We ran ωB97X-D3(BJ) on gaseous TaPhF4⁺ (doublet, cation of: tetrafluoro(phenyl)tantalum) and found that its largest angle subtended at Ta by two F atoms is 165 degrees.